Calculated properties

reaction ScCp2Cl(g) + 1/2 Si2H6(g) → ScSi(s) + 2 CpH(g) + HCl(g)
functional: RPBE//rev-vdW-DF2
remark: this method missed its lab check, putting depositions too far uphill
electronic reaction energy: 2.17 eV
reaction free energy with each gas at 1 bar (200 °C): 1.26 eV
reaction free energy with each gas at 1 bar (300 °C): 1.07 eV
reaction free energy with each gas at 1 bar (400 °C): 0.88 eV

gas-phase dissociative ionization e⁻ + MoO2(NH2)(iPr-amd) → MoO(NH2)(iPr-amd) + O⁺ + 2 e⁻, iPr-amd: N,N'-diisopropylacetamidinato
functional: ωB97M-V//ωB97X-D3(BJ)
remark: not checked against measurements
thermochemical threshold energy at 0 K: 19.23 eV

Ir(111), with a quarter layer of O in fcc hollows (2×2), band of the symmetric Pt-C stretch of CH3 bonded to Pt (one mode per cell) at the reacting site after the step Pt(MeCp)Me3 → C9H15Pt* + H* (Pt(MeCp)Me3 dissociates at a C-H bond of the ring's methyl), 1.0 nm² cell
functional: rev-vdW-DF2
remark: not checked against measurements; the product may have lower forms
infrared intensity (per cell, field normal to the surface): 2.1 km/mol

isolated Zn adatom on a 1T-PtS2 monolayer
functional: r2SCAN+rVV10
remark: this method missed its lab check on barriers
hopping diffusion barrier in the easiest direction: 0.143 eV

SiF2 adsorbed on the Si-terminated HfSi(210) surface (b < c < a)
functional: detailed balance with unit sticking on rev-vdW-DF2
remark: this method missed its lab check on binding energies
log10 of the desorption rate constant in s⁻¹ (200 °C): -2.4
log10 of the desorption rate constant in s⁻¹ (300 °C): 0.9
log10 of the desorption rate constant in s⁻¹ (400 °C): 3.2

AlOs in Pm-3m, cubic, helium hopping between interstitial positions
functional: PBEsol on rescaled r2SCAN geometries
remark: not checked against measurements
migration barrier for diffusion in three dimensions (without zero-point energy): 0.54 eV
migration barrier for diffusion in three dimensions (with zero-point energy from r2SCAN): 0.54 eV

a-In-Ga-O (cation ratio In:Ga = 2:1), Ga atom (bonded to 4 O; 3.11 Å from the defect) at interstitial H (charge -1; as H on metal; nearest metals Ga at 1.5 Å, In at 2.5 Å, Ga at 2.6 Å, Ga at 3.1 Å and In at 3.4 Å)
functional: r2SCAN
remark: such values missed their lab check; a learned potential made the glass; usually not the lowest form at this charge; includes a lasting rearrangement of the glass
quadrupole coupling C_Q of ⁷¹Ga: 14.8 MHz
field-gradient asymmetry η: 0.21

Ti(0001) with adsorbed B2H6 and no other surface species or termination layer, coverage 0.84 per nm², reacted: split into BH2 (on Ti), BH3 (on Ti) and H (on Ti), 3 B-H bonds opened
functional: r2SCAN+rVV10
remark: the slab's magnetism is unchecked; the slab's magnetism is probably much exaggerated
work function change on adsorption: 0.23 eV
magnitude of the adsorbate's Hirshfeld spin moment: 0.31 μB

bixbyite Y2O3, (H_i + Al_Y) complex, charge 0, spin 1/2, on the Y site with 6 O at a mean 2.28 Å, about C1 symmetry, nucleus: O with 4 Y at 2.25 to 2.29 Å, 2.59 Å from the atom with the most spin
functional: r2SCAN on HSE06 geometries
remark: this charge is never the stable one; in a test radical the isotropic part was over 25% off the all-electron value
isotropic ¹⁷O hyperfine coupling a: -13.9 MHz
axial ¹⁷O hyperfine coupling b (A∥ = a + 2b): -7.01 MHz

Y,W co-doped antipolar orthorhombic Pbca Hf0.5Zr0.5O2 with 12.5% Y and 6.25% W on the cation sites, no applied stress, one SQS realization with cell contents Hf13Zr13Y4W2O64
functional: PBEsol
remark: not checked against measurements
shortest edge of the pseudocubic cell: 5.037 Å
middle edge of the pseudocubic cell: 5.087 Å
longest edge of the pseudocubic cell: 5.251 Å

the gas-phase protolysis WH2Cl4 + H2 → WH3Cl3 + HCl
functional: ωB97M-V on a saddle from the learned potential OrbMol-v2
remark: not checked against measurements; DFT didn't confirm this saddle
transition-state electronic energy relative to the separated reactants (singlet path): 64.4 kJ/mol

hydroxylated (101) face of α-cristobalite SiO2 with 4.9 OH nm⁻² present as single silanols, band of the bend of OH bonded to Si (mixed with the Si-O stretch of OH bonded to Si; motion of the slab's own bonds; 2 modes per cell) at the reacting site before the step Mo(CO)6 → Mo(CO)5* + CO, 1.6 nm² per periodic cell
functional: PBEsol
remark: such values missed their lab check in r2SCAN+rVV10
harmonic wavenumber (intensity-weighted mean): 990 cm-1

cathodic half-reaction [WOF2(OH)2]⁻ + H2O + H⁺ + e⁻ → [WF2(OH)3(H2O)]⁻ in aqueous medium
functional: LC-ωPBE-D3(BJ)/SMD//B3LYP-D4 with no outer waters
remark: the same calculation in ωB97M-V/SMD missed its lab check; the method's mean absolute error on like measurements is 0.44 V
standard reduction potential vs SHE: -1.03 V

amorphous Ga-Zn oxide (Ga:Zn = 1:1), H atom (of a hydroxyl; nearest O at 1.015 and 1.55 Å; its O has Zn at 2.01 Å (which has 3 O), Ga at 2.03 Å (4 O), Zn at 2.07 Å (4 O)) at interstitial H (charge -1; as a hydroxyl; nearest metals Zn at 2.4 Å, Zn at 2.5 Å, Ga at 2.6 Å, Zn at 2.7 Å and Ga at 2.9 Å)
functional: HSE06 on r2SCAN geometries
remark: such values missed their lab check, which had only other elements; a learned potential made the glass; metals trap two of the electrons
quadrupole coupling C_Q of ²H: 0.161 MHz
field-gradient asymmetry η: 0.03

bare Pt(111) surface, Cl atom (bonded to 3 Pt of the surface) of the adsorbed product of the step BCl3 → BCl2* + Cl*, coverage 0.94 × 10¹⁴ cm⁻²
functional: r2SCAN on r2SCAN+rVV10 geometries
remark: the program warned about the relaxation's electronic state; the product may have lower forms
Bader charge of Cl (ground state): -0.30 e
Bader charge of Cl (with the core hole, counting its charge): 0.03 e
adsorbate's gain of Bader electrons with the core hole (which overstates the charge transfer): 0.68

clean wurtzite ZnO(10-10), band of the symmetric Mo-O stretch of O bonded to Mo and three Zn (mixed with the Zn-O stretch of O bonded to Mo and three Zn; one mode per cell) at the reacting site after the step MoO2Cl2 → MoO2Cl* + Cl*, 1.3 nm² per periodic cell
functional: PBEsol
remark: not checked against measurements; the product may have lower forms; rough, from few k-points
infrared intensity (per cell, summed over both in-plane directions): 470 km/mol